{"compound": "O-vacancy defect near the interface of an amorphous ZrO2 film on amorphous Al2O3", "system": "0.1 Å from interface 1 in a-Al2O3, coordinated by 1 Al and 2 Zr", "method": "HSE06", "remark": "one site in one model; the glass itself may hold the carrier; the defect moves or rebonds away from this site; a lower structure may be missing; this method missed its lab check; includes rebonding", "vertical charge transition level above the VBM of amorphous ZrO2 (charge +1 → +2) [eV]": 3.19, "lattice relaxation energy following the vertical +1 → +2 transition [eV]": 1.31, "mass-weighted atomic displacement on charge capture or emission, ΔQ (+2/+1) [amu^½ Å]": 8.5}
{"compound": "bare C54-TiSi2(001)", "system": "bis(acetylacetonato)dioxomolybdenum adsorbed, 1.57 nm² cell", "method": "optB88-vdW//r2SCAN+rVV10", "remark": "not checked against measurements; includes a rearrangement of the surface; the slab has a lower form", "energy change on adsorption of the intact molecule (negative if bound) [eV]": -4.32}
{"compound": "(112)[1-10] symmetric tilt grain boundary in θ-CuAl2", "method": "RPBE", "remark": "not checked against measurements; a lower structure may exist; sensitive to the k-points", "GBE (grain boundary energy) [J m-2]": 0.219}
{"compound": "antifluorite PRh2", "method": "r2SCAN + SOC", "remark": "not checked against measurements", "(ħω_p)² [eV²]": 46.3}
{"compound": "HfO4Zr", "space_group": "Pc, no. 7", "system": "hafnium–oxygen divacancy (V_Hf–V_O), polar orthorhombic phase, Hf and Zr in alternate (001) planes, charge -1, spin 1/2, on the O site with 2 Hf and 1 Zr at a mean 2.11 Å, about C1 symmetry, nucleus: Hf with 7 O at 2.06 to 2.25 Å, 3.82 Å from the atom with the most spin", "method": "PBEsol on HSE06 geometries", "remark": "this charge is never the stable one; the isotropic part lacks core polarization", "isotropic hyperfine coupling constant of ¹⁷⁷Hf [MHz]": -7.50, "¹⁷⁷Hf dipolar HFC A_dip (A∥ = A_iso + 2A_dip) [MHz]": 1.42}
{"compound": "non-crystalline SiO2 with 1 mol of OH per 6 mol of Si (simulation cell Si36O75H6)", "system": "reaction Si-O + H2O → Si-OH + H-O of one molecule with one Si-O bond, at one 1.62 Å bond picked for a low product, with the attacked Si bonded to 4 O, and the leaving O to 2 Si at an angle of 152° to the bond, in the product", "method": "r2SCAN+rVV10", "remark": "the glass is a bond-switching model", "Bader atomic charge Q of the attacked silicon centre [e]": 3.26, "partial charge (Bader) on the leaving O [e]": -1.51, "Bader charge q of the O from the incoming molecule [e]": -1.49, "AIM charge on the hydrogen atom being transferred [e]": 0.68}
{"compound": "Cu", "space_group": "Fm-3m", "system": "jump of one solute Zr atom into a neighboring Cu vacancy, 2.53 Å jump with fractional vector 0, 0.5, 0.5", "method": "PBEsol", "remark": "not checked against measurements; may depend on the cell's size", "energy barrier Eb [eV]": 0.11}
{"compound": "AlRh", "space_group": "Pm-3m, no. 221", "system": "random substitution of aluminum by copper, mean over directions with stationary atoms, defect-to-lattice-site ratio 2.8:100, or 6% of the aluminum positions", "method": "PBEsol + Kubo-Greenwood", "remark": "not checked against measurements; the extrapolation to zero broadening is over 20% unsure", "ρ0 [μΩ-cm]": 14.8, "concentration-normalised residual resistivity of the defects [μΩ cm per % of sites]": 5.2}
{"compound": "GaInO4Zn", "space_group": "R3m, no. 160", "system": "iron-on-indium substitution (Fe_In), ordered supercell, q = 0, 5 unpaired spins, defect density 1e20 cm⁻³", "method": "PBEsol (partly with r2SCAN force constants) + T-matrix and Boltzmann transport", "remark": "the same calculation in r2SCAN missed its lab check; leaves out scattering by the defect's spin or reorientation; the real, disordered material conducts heat much less well", "average rate of phonon scattering by defects at 0.5 THz from bond-stiffness changes alone [ns⁻¹]": 0.0045, "average rate of phonon scattering by defects at 1 THz from bond-stiffness changes alone [ns⁻¹]": 0.069, "average rate of phonon scattering by defects at 1.5 THz from bond-stiffness changes alone [ns⁻¹]": 0.35, "average rate of phonon scattering by defects at 2 THz from bond-stiffness changes alone [ns⁻¹]": 1.8, "average rate of phonon scattering by defects at 3 THz from bond-stiffness changes alone [ns⁻¹]": 18, "average rate of phonon scattering by defects at 4 THz from bond-stiffness changes alone [ns⁻¹]": 36}
{"compound": "a Si dangling bond (backed by two Si and one O) near the interface of HfSiO4 on Si(001)", "system": "0.6 Å into the Si from interface 2, the lower (001) face of Si against HfSiO4, total charge 0, reaction: Si• + H2O → Si-OH + H", "method": "RPBE", "remark": "one path at one site in one model; the bonds that change differ from those named; the released atom ends up bonded, not free; the products have a lower arrangement; not checked against measurements", "reverse barrier [eV]": 0.51}
{"compound": "hydroxylated (-111) surface of monoclinic HfO2 with 2.3 terminal and 2.3 bridging OH groups per nm²", "system": "surface Hf atom (bonded to 6 O, and to O of the adsorbate; 1.8 Å below the adsorbate-free surface's top heavy atom; one of 2 alike) beside reacted CF3COOH (split into C2F3O2 (on Hf) and H (on O)), surface coverage 0.76 nm⁻²", "method": "r2SCAN on r2SCAN+rVV10 geometries", "remark": "other products may be lower", "Bader effective charge of hafnium in the ground state [e]": 2.67, "final-state partial charge on Hf from Bader analysis, including the charge of the core hole [e]": 2.81}
{"compound": "H interstitial in amorphous In-Ga-Zn-O (In:Ga:Zn = 2:2:1)", "system": "model 4 (168 atoms/cell)", "method": "HISS", "remark": "a learned potential made the glass; the activation energy is too high, to judge by measurements", "long-range Em from the lowest-energy site in the +1 charge state [eV]": 1.54}
{"compound": "reaction H2O* + I* → HI* + OH* on the Mo(111) surface", "method": "RPBE//rev-vdW-DF2", "Ea relative to separately adsorbed reactants [eV]": 1.57}
{"compound": "gas-phase dissociation GaMe(dmae) → Ga(dmae) + CH3", "system": "dmae: 2-dimethylaminoethoxo", "method": "B2GP-PLYP-D3(BJ)//ωB97X-D3(BJ)", "remark": "not checked against measurements", "dissociation energy at 0 K [eV]": 1.04}
{"compound": "wurtzite AlN with 4.17% Zn and 4.17% Si on the cation sublattice", "system": "σ = 0, Al44Zn2Si2N48 SQS (one configuration), homogeneous P reversal, wurtzite → h-BN-like → inverted wurtzite", "method": "r²SCAN", "remark": "not checked against measurements", "switching barrier Eb [meV per formula unit]": 261.7, "energy of the polarization-reversed state with respect to the starting state, for a fixed dopant arrangement [meV per formula unit]": 0.8, "half of the polarisation reversal 2P_s along the c-axis [μC cm⁻²]": 135.6}
{"compound": "bare, unpassivated amorphous Al2O3", "system": "C atom (in C2H6Al; bonded to 3 H and Al, and to Al of the surface) of reacted AlMe3 (split into C2H6Al (on Al and O) and CH3 (on Al)), surface coverage 0.90 nm⁻²", "method": "HSE06 ΔSCF on r2SCAN+rVV10 geometries", "remark": "not checked against measurements; one small patch, and a learned potential made the glass; other products may be lower", "C 1s CLS (reference: C bonded to 3 H and Al in TMAl gas) [eV]": 1.17}
{"compound": "Ir(111): cyclo[C(CHCH)CHCHCHCH]* → cyclo[C(CHC)CHCHCHCH]* + H*", "method": "rev-vdW-DF2", "remark": "not checked against measurements", "reaction energy with each species adsorbed separately [eV]": 0.06}
{"compound": "rock salt AlN with Ca on 4.17% of the cation sites and Zr on 4.17% of the cation sites", "system": "stress-free, one quasi-random Al44Ca2Zr2N48 cell", "method": "r²SCAN", "remark": "the same calculation in r2SCAN+rVV10 missed its lab check", "energy relative to the wurtzite phase [meV per formula unit]": 341.7}
{"compound": "N5Ta4", "space_group": "I4/m, no. 87", "system": "silicon interstitial (Si_i)", "method": "optB86b-vdW on r2SCAN geometries", "remark": "not checked against measurements", "impurity formation energy of Si with μ_Si = E_bulk(Si) [eV]": 2.37}
{"compound": "gaseous AlCl(OH)", "system": "name: chloro(hydroxo)aluminium", "method": "PBE0-D3(BJ)//ωB97X-D3(BJ)", "remark": "not checked against measurements", "vertical ionisation energy (VIE) [eV]": 8.62, "IE_ad [eV]": 7.68, "VEA [eV]": 1.38, "electron affinity (adiabatic) [eV]": 1.85, "negative-ion vertical detachment energy [eV]": 2.41}
{"compound": "H-terminated Si(100)-(2×1) (one H per dimer atom)", "system": "recoil ejection of H from the surface, kick 25° from the outward normal at a random open azimuth to the H atom, which has 1 H-Si bond to the surface and is outermost, 1.18 nm² cell at 0 K", "method": "RPBE on r2SCAN geometries", "remark": "the same calculation in r2SCAN missed its lab check on differences between elements' cohesive energies", "single-point removal energy of neutral H with no geometry optimization [eV]": 3.35}
{"compound": "ionizing collision of an electron with a free VBr2 molecule producing VBr + Br⁺ + 2e", "method": "ωB97M-V//ωB97X-D3(BJ)", "remark": "not checked against measurements", "Eth (thermochemical, 0 K) [eV]": 15.69}
{"compound": "Al3Ni", "space_group": "Pnma, no. 62", "system": "nickel monovacancy (V_Ni)", "method": "r²SCAN", "remark": "this method missed its lab check on diffusion in compounds; a lower path may exist", "migration energy along a [eV]": 2.72, "total activation enthalpy of diffusion along [100], ΔHf + ΔHm, at stoichiometry and 300 °C [eV]": 3.84, "migration energy along the c axis [eV]": 2.72, "activation energy for diffusion along c (formation + migration), stoichiometric crystal at 300 °C [eV]": 3.84}
{"compound": "amorphous Ga-Zn oxide (Ga:Zn = 1:1)", "system": "O atom (bonded to 2 Ga and 1 Zn; 2.62 Å from the defect) at an O vacancy holding one H (charge -1; as H on metal; the missing O was bonded to 2 Ga and 2 Zn; nearest metals Zn at 1.9 Å, Ga at 2.1 Å, Ga at 2.1 Å, Zn at 2.2 Å and Zn at 3.2 Å)", "method": "LAK on r2SCAN geometries", "remark": "such values missed their lab check; a learned potential made the glass; metals trap two of the electrons, and in HSE06 such forms are almost never as stable as charge +1", "¹⁷O quadrupolar coupling constant C_Q [MHz]": 5.53}
{"compound": "gas-phase reaction SiF3(hmds) → SiF3 + hmds", "system": "hmds: bis(trimethylsilyl)amido", "method": "ωB97M-V//PBE0-D3(BJ)", "remark": "not checked against measurements", "reaction enthalpy for bond cleavage at 298 K [kJ mol⁻¹]": 529.9, "ΔrG (298 K, 1 bar) [kJ mol⁻¹]": 466, "ΔrG (500 K, 1 bar) [kJ mol⁻¹]": 423, "ΔrG (700 K, 1 bar) [kJ mol⁻¹]": 380}
{"compound": "Nb", "space_group": "Im-3m, no. 229", "system": "substitutional aluminum (Al_Nb)", "method": "PBEsol on r2SCAN geometries", "remark": "not checked against measurements", "impurity formation energy of Al with μ_Al = E_bulk(Al) [eV]": -0.67}
{"compound": "second intermediate in the aqueous cleavage of the Si-N bond of Si(NH2)3-NHSiF3 (a cluster model of silicon nitride) by water", "system": "3 further explicit waters, in pure water, associative path; at this point: adduct", "method": "B3LYP-D4/C-PCM", "silicon–nitrogen separation along the bond to the leaving group [angstrom]": 1.782, "Si–O distance to the incoming group [angstrom]": 1.768, "∠(new ligand–central atom–leaving group) [degrees]": 93}
{"compound": "B19 MoRh", "space_group": "Pmma", "system": "averaged over orientations, single crystal with fully diffuse surfaces", "method": "PBEsol + a Boltzmann size-effect model", "remark": "not checked against measurements; its bulk resistivity comes from a calculation that missed its lab check; the lattice has imaginary phonons at 295 K in one or more functionals", "resistivity of a 5 nm wide square wire at 295 K [μΩ-cm]": 24.1, "resistivity of a 10 nm wide square wire at 295 K [μΩ-cm]": 17.3, "resistivity of a 20 nm wide square wire at 295 K [μΩ-cm]": 13.8, "resistivity of a 50 nm wide square wire at 295 K [μΩ-cm]": 11.9}
{"compound": "amorphous In-Zn oxide (In:Zn = 1:2)", "system": "In atom (with a share of the trapped electrons; neighbours O at 2.12, 2.13, 2.22, 2.28 and 2.52 Å; nearest metal Zn at 2.67 Å; 1.97 Å from the defect) at an O vacancy (charge 0; the missing O was bonded to 2 In and 2 Zn; nearest metals In at 2.0 Å, Zn at 2.0 Å, Zn at 2.1 Å, In at 2.4 Å and Zn at 3.4 Å)", "method": "r²SCAN", "remark": "such values missed their lab check, which had only other elements; a learned potential made the glass; it may ionize in a larger cell", "QCC C_Q for In-115 [MHz]": 189, "asymmetry parameter of the nuclear quadrupole interaction": 0.33}
{"compound": "an isolated pair of neutral H and Hg atoms", "system": "lowest electronic state found", "method": "scalar-relativistic r2SCAN", "energy of the highest occupied orbital at an internuclear distance of 1.3 Å [eV]": -4.34, "energy of the highest occupied orbital at an internuclear distance of 1.4 Å [eV]": -4.55, "energy of the highest occupied orbital at an internuclear distance of 1.5 Å [eV]": -4.75, "energy of the highest occupied orbital at an internuclear distance of 1.6 Å [eV]": -4.94}
{"compound": "isolated system of one neutral cobalt atom and one neutral iodine atom", "system": "for the lowest state found, signed by the polarity of the iodine end", "method": "scalar-relativistic r2SCAN", "dipole moment at a separation of 0.3 Å [D]": 0.28, "dipole moment at a separation of 0.35 Å [D]": 1.46, "dipole moment at a separation of 0.4 Å [D]": 1.22, "dipole moment at a separation of 0.45 Å [D]": -0.80, "dipole moment at a separation of 0.5 Å [D]": -0.85, "dipole moment at a separation of 0.6 Å [D]": -1.34}
{"compound": "wurtzite GaN", "space_group": "P63mc", "system": "interstitial F next to interstitial H, charge +1, spin 1/2, about C1 symmetry", "method": "HSE06", "remark": "a lower, rearranged state exists", "summed spin population Σρ(F) [electrons]": 0.09, "summed spin population Σρ(Ga) [electrons]": -0.01, "summed spin population Σρ(H) [electrons]": 0.05, "summed spin population Σρ(N) [electrons]": 0.87}